{"compound": "Y₂CN₂O₂(112̄0) surface", "space_group": "P3̄m1, No. 164", "system": "d_slab = 7.4 Å", "method": "r²SCAN+rVV10", "surface energy [J m⁻²]": 1.24}
{"compound": "HfNiSi₂", "space_group": "P4/nmm, No. 129", "system": "point defect Fe_Ni, on 1 of 8 sublattice sites", "method": "LDA", "remark": "doubtful: it includes the strain energy of another functional's geometry", "substitution energy [eV]": 0.07}